Fm-3m MgO(100)/I-4 Cu2ZnGeTe4(001) stack by r²SCAN+rVV10 with HSE06 band edges -> valence offset (film less substrate) -2.50 eV, conduction offset (film less substrate) 3.80 eV
Pnnm Bi2O2S(011)/P4/nmm LaCuOSe(102) stack by r²SCAN+rVV10 with HSE06 band edges -> valence offset (film less substrate) -0.860 eV, conduction offset (film less substrate) -2.15 eV
F-43m BP(110)/Pm-3m PbTiO3(110) stack by r²SCAN+rVV10 with HSE06 band edges -> valence offset (film less substrate) 1.90 eV, conduction offset (film less substrate) 1.14 eV
P63/mmc InGaO3(11-20)/Pm-3m BaSnO3(100) stack by r²SCAN+rVV10 with HSE06 band edges -> valence offset (film less substrate) -0.192 eV, conduction offset (film less substrate) 0.521 eV
P4mm BaTiO3(210) on Cmcm SnSe(010) by r²SCAN+rVV10 with HSE06 band edges -> valence offset (film less substrate) -2.87 eV, conduction offset (film less substrate) -0.0748 eV
I41/amd HfSiO4(101)/R-3m CsICl2(11-20) stack by r²SCAN+rVV10 with HSE06 band edges -> valence offset (film less substrate) -0.213 eV, conduction offset (film less substrate) 3.87 eV
F-43m InSb(110)/F-43m AlAs(110) stack by r²SCAN+rVV10 with HSE06 band edges -> valence offset (film less substrate) 0.961 eV, conduction offset (film less substrate) -0.930 eV
P63mc AlN(10-10)/C2/c BiVO4(110) stack, coincidence cell 3 by r²SCAN+rVV10 with HSE06 band edges -> valence offset (film less substrate) 0.330 eV, conduction offset (film less substrate) 2.84 eV